First-principles data

At the r2SCAN+D4 level, tetradymite Bi2Te2S shows a calculated density of 7.26 g/cc. Experimentally, it has a density of 7.3 g/cm³ (tetradymite, natural mineral).
According to PBEsol, Ti3Re2Ge3 (P63/mcm) has a calculated density of 10.01 g/cc, an energy above the lowest-energy combination of other phases of 154 meV atom⁻¹ and a density of states at the Fermi level of 1.03 per eV per atom.